Computed values

CaAl2Si2 [P-3m1], (10-11) surface by RPBE → adsorption energy of atomic chlorine at the GGA-RPBE level -1.282 eV
ordered Zr₀.₅Ti₀.₅Si(120) surface [Pmn2₁] by RPBE → adsorption energy of atomic chlorine at the GGA-RPBE level -1.376 eV
CaCu2Al [R-3m], (10-11) surface, slab: large by RPBE → adsorption energy of atomic chlorine at the GGA-RPBE level -2.45 eV
Al₂Mg₄Li₃(112̄0) surface [P3̄m1] by RPBE → adsorption energy of atomic chlorine at the GGA-RPBE level -2.11 eV
Ti₄BN₂(130) surface [Cmcm] by RPBE → adsorption energy of atomic chlorine at the GGA-RPBE level -2.536 eV
Fe₂Sr₂O₇(111) surface [Fd3̄m] by RPBE → adsorption energy of atomic chlorine at the GGA-RPBE level -0.45 eV
η2-AlCu by RPBE (remark: −1.16 eV and −1.52 eV on other faces) → adsorption energy of atomic chlorine at the GGA-RPBE level -1.30 eV
ordered TiGa₀.₅Al₀.₅(100) surface [P4/mmm], slab: large by RPBE → adsorption energy of atomic chlorine at the GGA-RPBE level -1.541 eV
Zn₄Mg₆La(0001) surface [P6̄m2], slab: large by RPBE → adsorption energy of atomic chlorine at the GGA-RPBE level -2.11 eV, adsorption energy of OH calculated with the RPBE functional -1.83 eV, Cl adsorption energy minus OH adsorption energy (RPBE) -0.277 eV
Ni₄GeB(010) surface [C2/c] by RPBE → adsorption energy of atomic chlorine at the GGA-RPBE level -0.928 eV
Zn₂La(100) surface [Imma], slab: large by RPBE → adsorption energy of atomic chlorine at the GGA-RPBE level -2.28 eV, adsorption energy of OH calculated with the RPBE functional -1.64 eV, Cl adsorption energy minus OH adsorption energy (RPBE) -0.638 eV
CaZn5 [P6/mmm] by RPBE (remark: −1.56 eV and −1.86 eV on other faces) → adsorption energy of atomic chlorine at the GGA-RPBE level -2.34 eV
La10Sb3Te3 [P-62m], (10-10) surface, slab: large by RPBE → adsorption energy of atomic chlorine at the GGA-RPBE level -2.61 eV
RuMg₃La(101) surface [Pnma], slab: large by RPBE → adsorption energy of atomic chlorine at the GGA-RPBE level -2.24 eV, adsorption energy of OH calculated with the RPBE functional -1.55 eV, Cl adsorption energy minus OH adsorption energy (RPBE) -0.69 eV
Ba₂O(001) surface [P4/nmm], slab: large by RPBE → adsorption energy of atomic chlorine at the GGA-RPBE level -2.51 eV
ilmenite-type MnNiO₃(0001) surface by RPBE → adsorption energy of atomic chlorine at the GGA-RPBE level 0.17 eV